{"compound": "OH-terminated amorphous HfO2 (6.7 OH nm⁻²)", "system": "reaction [C6H5O3P]H* + Hf(NMe2)4 → [C6H5O3P]Hf(NMe2)3* + HNMe2 (Hf(NMe2)4 = tetrakis(dimethylamido)hafnium) at a full inhibitor layer of phenylphosphonic acid (bound by PhPO3H2 + OH* → PC6H5O3* + H* + H2O; 3.3 per nm²), 1.19 nm² slab cell, gas phase at 10 Pa", "method": "transition-state theory on rev-vdW-DF2//r2SCAN+rVV10", "remark": "not checked against measurements; from a constrained structure, not a true saddle; one patch of a glass that a learned potential made; the top may be a constrained point on the way into the layer; with estimated vibrations", "Arrhenius activation energy referenced to the adsorbed state at 250 °C [eV]": 1.20, "log10 k_fwd (k_fwd in s⁻¹, adsorbed reactant) at 250 °C": -1.8, "log10(k_−1/s⁻¹) for the reverse step at 250 °C": 9.3, "lg of the reactive collision probability at the surface at 250 °C": -13.9}